Calculated properties

Compound	Symmetry	Functional	Result
Mg2PtGa(10-12) surface	#194	r²SCAN	electron work function 3.8 eV
NbNi15Al4	#123	r²SCAN	formation energy -0.4 eV per atom
TmTaB4	#55	r²SCAN	shear modulus 190 GPa; Young's modulus 444 GPa
Ba2MgTe3	#62	r²SCAN	volume 38 Å3/atom
Sr2Cu2ZnO2S2	#139	HSE	volume 16 Å3/atom
Ni2MnTe3	#11	r²SCAN+rVV10, from the optical spectrum	ω_p,intra 2.74 eV
L12 TiAl3	Pm-3m	linear response in r²SCAN	r2SCAN electron-phonon coupling constant λ including any spin-orbit correction 0.33
Pt2InTe3	#164	r²SCAN+rVV10	net magnetic moment μ 0.0 μ_B/atom
ZrTi2N(100) surface	#65	r²SCAN	electron work function 4.2 eV
Ho5SiS5	#12	r²SCAN, with independent particles	extinction coefficient k of the film at 365 nm 0.79; thin-film refractive index (n) at λ = 365 nm 2.71
GeSiS4	#82	AMSET without the carriers' screening of phonons (r²SCAN's bands fitted to HSE06's, with spin-orbit coupling)	polar optical phonon (POP) fraction of intrinsic hole scattering at 900 K 91 %; AMSET p-type PF_best/PF_worst at 900 K and the optimal doping for the best axis 1.3; p-type PF_max (AMSET, best axis, 900 K) 8.0 μW/(cm K²); AMSET electrical conductivity at 900 K for a hole concentration of 10¹⁹ cm⁻³ 2 S/cm; hole mobility at p = 10¹⁹ cm⁻³ and 900 K (AMSET) 1 cm2/V·s
Sc3Cu4Ga4	#71	r²SCAN	volumetric mass density 6.29 g/cc; energy relative to competing phases 38 meV/atom; cohesive energy (E_coh) 4.01 eV per atom; N(E_F) 0.65 per eV per atom